Computed values

Ba5Ta2Nb2O15 [P-3m1] by r2SCAN => density 7.09 g/cm³, energy above competing phases 8 meV/atom, cohesive energy 6.65 eV/atom
CH3/Si(111) under +3% strain by our DFT code (LDA) (remark: counted from the hydrogen-terminated face) => added surface stress 0.289 N/m
AlB2-type ZrB2 [P6/mmm], (11-20) surface by r²SCAN+rVV10 => surface energy 3.87 J/m²
WS2 grown at 600 °C (anion share 0) with Nb at a doping level of 10^20.7 cm⁻³ by our DFT code (r²SCAN) => log10 of the holes per cm³ 20.70, acceptor level 0.110 eV, supersaturation 0.476 eV
CuCaN (001) surface [P4_2/mmc] by r2SCAN (remark: may be polar) => surface energy 1.88 J/m²
ordered Mg0.5Cd0.5Pt3 [Fm-3m] by PBE => net magnetic moment 0.00 μB per atom
SrSm2S2F4 [C2/m] by a learned potential, on a structure that the potential relaxed and DFT didn't => volume by a learned potential, on a structure that it relaxed and DFT didn't 17.05 Å³ per atom, formation energy by a learned potential, on a structure that it relaxed and DFT didn't -3.543 eV per atom, energy above rivals by a learned potential, on a structure that it relaxed and DFT didn't 97 meV per atom
chalcopyrite CaGeN2 by r2SCAN => volume 13.1 Å³ per atom
Si: silicon with 1 C, 1 F and 1 H added, and 2 Si removed, structure a05527 by our DFT code (PBEsol) => energy from the start -0.18 eV
Cs3LuAs2 [Immm], (101) surface by r²SCAN+rVV10 (remark: perhaps lowered by a distortion) => surface energy 0.18 J/m²
Zn recoil in GaAs by VASP (LDA) => barrier against return 0.217 eV, pair's relaxation volume -5.75 Å³
TiC/1.8 nm HfO2/0.7 nm SiO2 gate stack with 3 C in the O layer and 4 Hf in the contact atomic layer by our DFT code (PBE) => threshold voltage 0.478 V, log10 of the gate leakage -4.80 A/cm², channel charge 3.18 10¹²/cm², effective work function 4.68 eV, work of separation 8.61 J/m²
InSb2O4Cl [P4/mmm] by r2SCAN => binding energy of a hydrogen-like donor 5.98 meV, orbital radius of a hydrogen-like donor 42.2 Å, static permittivity that screens a point charge 28.8
TaHg2TlO6 [R-3] by r²SCAN+rVV10 => net magnetic moment 0.00 μB per atom
TiC contact on +0%-strained GaN with a 10 ML AlN interlayer and In in channel plane 2 by our DFT code (PBE) (remark: planes in order from the GaN) => sheet density 7.57 10¹²/cm², mean barrier height 2.21 eV, least buckling of a nitride plane 0.58 Å, depth of the electron gas 3.94 Å, subband splitting 0.783 eV
LaIrCu4 [Cmmm] by r2SCAN => volume 15.6 Å³ per atom
Ag4Ba3S5 [P6_3/mmc] by PET-MAD corrected by r²SCAN+rVV10, by classical dynamics => activation energy of Ag's diffusion in the perfect crystal, in dynamics under a potential corrected by DFT 0.33 eV, log tracer diffusion coefficient of Ag (or its upper limit) at 600 K in the perfect crystal -5.93 log₁₀ of cm²/s, log10 of Ag's ionic conductivity (or its upper limit) at 600 K in the perfect crystal, in dynamics under a potential corrected by DFT -1.02 S/cm
Ta Σ3(112) GB + B by our DFT code (PBE) => boundary energy -0.208 J/m², segregation energy -0.675 eV per solute, segregation energy of the least bound solute -0.675 eV, boundary expansion 0.302 Å
InGe2TaO8 [C2/c] by r2SCAN => formation energy -2.17 eV per atom
RbCuCl2 [I4/mcm] by r²SCAN+rVV10 => volume 27.5 Å³ per atom
HfLuH4 (101) surface [P4/mmm] by r²SCAN+rVV10 => work function 3.17 eV
W3Ti (011) surface [Immm] by r2SCAN => surface energy 3.33 J/m²
ZrCu2GeS4 [P2/m] by r2SCAN => theoretical band gap 0.09 eV
TiBeNd2O6 [C2/m] by r2SCAN => density 6.83 g/cm³